First-principles data

compound, symmetry, case, method, remark, result
cubic InP, "F-43m, no. 216", "Ga_In, zero net charge", PBEsol (partly with r2SCAN force constants) + T-matrix and Boltzmann transport, the same calculation in r2SCAN missed its lab check, defect concentration at which κ_latt(300 K) is 10% below its defect-free value 1.4e+19 cm⁻³; defect concentration at which κ_latt(300 K) is 50% below its defect-free value 2.3e+20 cm⁻³
B2H6 adsorbate on the Ti-terminated face of bare TiN(111), -, "coverage 1.08 per nm², reacted: split into 2 × BH2 (on Ti) and 2 × H (on Ti), 4 B-H bonds opened", r2SCAN+rVV10, this method missed its lab check; may include a change of the slab's magnetic state; the slab's magnetism is unchecked; the slab's magnetism is probably much exaggerated, reactive adsorption energy E_ads vs. gas-phase adsorbate (more negative = stronger binding) -5.63 eV